Simulation summary

Cd3Zn2Se2Te3 (R3m, no. 160) / MACE-MPA-0+D3(BJ) (machine-learned potential) / lowest optical phonon at the zone centre (negative if imaginary): 20.24 cm⁻¹
InAlB2P4 (I-42m, no. 121) / DFT-PBEsol / lowest optical phonon at the zone centre (negative if imaginary): 121.9 cm⁻¹
LuZrBi (P4/nmm) / PET-OMat-S (machine-learned potential) / lowest optical phonon at the zone centre (negative if imaginary): 51.58 cm⁻¹
LiNbTe2 (P63/mmc) / PET-MAD-S 1.6 (machine-learned potential) / lowest optical phonon at the zone centre (negative if imaginary): 36.28 cm⁻¹